1. rutile TiO2 with 2 N_O + 1 V_O per 16 f.u., lowest arrangement found, stress-free, space group Cm, the ideal rutile cell's axes a ≤ b: PBEsol (remark: not checked against measurements) lattice constant a 4.605 Å, lattice constant b 4.605 Å, lattice constant c 2.958 Å, volume per formula unit 31.35 Å³, largest deviation of a cell angle from 90° 1.0 degrees
2. wurtzite ZnO with 16.7% Cd on the cation sublattice, stress-free, one quasi-random Zn40Cd8O48 cell: r2SCAN (remark: not checked against measurements) lattice constant a 3.298 Å, lattice constant c 5.286 Å
3. wurtzite Al0.67Sc0.33N with Zn on 8.33% of the cation sites and Ti on 8.33% of the cation sites, stress-free, one quasi-random Al24Sc16Ti4Zn4N48 cell: r²SCAN+rVV10 (remark: not checked against measurements) lattice constant a 3.304 Å, lattice constant c 4.968 Å
4. anatase polymorph of TiO2 with 1 Mg and 1 W incorporated substitutionally at Ti sites for every 8 formula units, lowest arrangement found, stress-free, space group P-42m, the ideal anatase cell's axes a ≤ b: LDA (remark: not checked against measurements) lattice constant a 3.750 Å, lattice constant b 3.750 Å, lattice constant c 9.603 Å, volume per formula unit 33.77 Å³